DFT results

| Compound | Symmetry | System | Method | Remark | Isotropic ²⁹Si hyperfine coupling a [MHz] | Axial ²⁹Si hyperfine coupling b (A∥ = a + 2b) [MHz] |
|---|---|---|---|---|---|---|
| c-Si | - | complex formed by substitutional boron and substitutional selenium, charge 0, spin 1/2, about Cs symmetry, nucleus: Si with 3 Si at 2.34 to 2.35 Å and 1 Se at 2.53 Å, with the most spin, mean of 2 alike | HSE06 | probably depends on the cell's size; the isotropic part lacks core polarization | -24.6 | -11.6 |
| 4H-SiC | P63mc, hexagonal | complex formed by a gallium atom occupying a silicon lattice site and an oxygen atom occupying a carbon lattice site, 4H polytype, charge 0, spin 1/2, on the hexagonal site of Si and the quasi-cubic site of C, about C1 symmetry, nucleus: Si with 3 C at 1.85 Å, with the most spin | DD-PBE0 on HSE06 geometries | the isotropic part lacks core polarization | -205 | -53.0 |